Computed values

Calculations on tetragonal Ni₅CuAl₄ (P4/mmm) with HSE06 hybrid DFT yield a density of states within about 0.2 eV of the Fermi level of 0.308 states/eV per atom.
Calculations on rhombohedral InGa₄Sb₃As₂ (R3m) with TASK yield a calculated band gap of 0.00 eV.
With r2SCAN meta-GGA, we obtain for hexagonal Mn₃Ge (+0.8% (0001) biaxial strain) a net magnetic moment of 2.64 μB per atom. In the lab, unstrained Mn3Ge (D0_22, I4/mmm) shows a saturation moment per atom of 0.23 μB (298 K, composition Mn3.4Ge).
Calculations on trigonal BaMg₅P₄ (P-3m1) with optB88-vdW yield an elastic constant C13 of 30.69 GPa, an elastic constant C33 of 105.5 GPa, an elastic constant C44 of 37.16 GPa, a Poisson's ratio (Hill average) of 0.261, a longitudinal speed of sound in a polycrystal of 6.048 km/s and a transverse speed of sound in a polycrystal of 3.438 km/s.